Computed values

H₂AlCl₅ (space group #1) / r2SCAN+D3(BJ) (remark: doubtful: the cells may differ in a second way, such as a distortion that only some of them made, so their differences needn't come from the stated change) / lowest zone-centre optic mode frequency (negative when imaginary): 46.10 1/cm
PdZnAgCu (space group #99) / DFT-PBEsol / lowest zone-centre optic mode frequency (negative when imaginary): 122.0 1/cm / ρ_ab (phonon-limited, 300 K): 5.464 μΩ cm / e-ph resistivity at 300 K (I ∥ c): 4.654 μΩ cm / total EPC strength λ: 0.227 / electron mean free path at 300 K: 19.11 nm
PtS₂Cl₆ (space group #2), pressurized to 6 GPa / r2SCAN+D3(BJ) / lowest zone-centre optic mode frequency (negative when imaginary): 76.85 1/cm
Nb₂GaC MAX phase (space group #194), (0001)-plane biaxial strain: -0.75% / DFT (r2SCAN) / lowest zone-centre optic mode frequency (negative when imaginary): 83.01 1/cm
Cu₂CdPbSe₂Te₂ (space group #42), pressurized to 2 GPa / DFT (LDA) / lowest zone-centre optic mode frequency (negative when imaginary): 39.08 1/cm
InGa₂B₂As₅ (space group #160), pressurized to 6 GPa / DFT-PBEsol / lowest zone-centre optic mode frequency (negative when imaginary): 23.65 1/cm
SnPd₂Cu (space group #225) / MACE-MPA-0 (machine-learned potential) / lowest zone-centre optic mode frequency (negative when imaginary): 110.4 1/cm
CaNi₃ZnAl (space group #10) / DFT (LDA) / lowest zone-centre optic mode frequency (negative when imaginary): 115.0 1/cm
LaTiAu2Ga (space group I-4m2) / hybrid DFT (HSE06) / lowest zone-centre optic mode frequency (negative when imaginary): 71.94 1/cm
HfZrRu₂Bi₂ (space group #115) / DFT (r2SCAN) / lowest zone-centre optic mode frequency (negative when imaginary): 67.99 1/cm
VTe₂ (space group #160) / HSE06+D3(BJ) / lowest zone-centre optic mode frequency (negative when imaginary): 38.93 1/cm
In₂AlBAs₄ (space group #38), pressurized to 3 GPa / DFT (r2SCAN) / lowest zone-centre optic mode frequency (negative when imaginary): 44.15 1/cm
hcp Ag (space group #194), (112̄0) in-plane biaxial strain of +2%, no out-of-plane cell relaxation / hybrid DFT (HSE06) / lowest zone-centre optic mode frequency (negative when imaginary): 60.57 1/cm
CdPt₅Sb (space group #123) / DFT-PBEsol / lowest zone-centre optic mode frequency (negative when imaginary): 69.02 1/cm
GaAlAsSb (space group #26), (100) in-plane biaxial strain of +1%, no out-of-plane cell relaxation / PET-MAD-S 1.6+D3(BJ) (machine-learned potential) / lowest zone-centre optic mode frequency (negative when imaginary): 57.29 1/cm
ZrGaSi2 (space group I4/mmm) / DFT-PBEsol / lowest zone-centre optic mode frequency (negative when imaginary): 89.76 1/cm
InSbSeTe2 (space group C2/m), +2% uniaxial strain along [010] / rVV10 / lowest zone-centre optic mode frequency (negative when imaginary): 38.19 1/cm
4H-Ge (space group P63/mmc), +2.4% biaxial strain in the (11-20) plane / PET-MAD-S 1.6 (machine-learned potential) / lowest zone-centre optic mode frequency (negative when imaginary): 48.58 1/cm
Si₂ZrTiO₈ (space group #35) / DFT-PBEsol / lowest zone-centre optic mode frequency (negative when imaginary): -85.08 1/cm
wurtzite CdS, ε_[0001] = -1%, uniaxial / r2SCAN+D3(BJ)-ATM / lowest zone-centre optic mode frequency (negative when imaginary): 40.78 1/cm / ε_∞ (isotropic average): 5.390 / isotropically averaged refractive index n(λ → ∞): 2.322; vs measured: unstrained CdS (P63mc): electronic permittivity 5.27 (298 K); unstrained CdS (wurtzite, P63mc): refractive index 2.506 (at 589 nm, 293 K)
CdAs₂ (space group #98) / PET-OMat-S (machine-learned potential) / lowest zone-centre optic mode frequency (negative when imaginary): 45.64 1/cm
cinnabar (HgS) (space group P3221) / PET-MAD-S 1.6+D3(BJ) (machine-learned potential) / lowest zone-centre optic mode frequency (negative when imaginary): 38.90 1/cm
VPd (space group #123) / PET-OMat-S (machine-learned potential) / lowest zone-centre optic mode frequency (negative when imaginary): 155.1 1/cm
SnNb2O6 (space group C2/c) / r2SCAN+D3(BJ) / lowest zone-centre optic mode frequency (negative when imaginary): 56.17 1/cm / ε_∞ (isotropic average): 6.286 / isotropically averaged refractive index n(λ → ∞): 2.507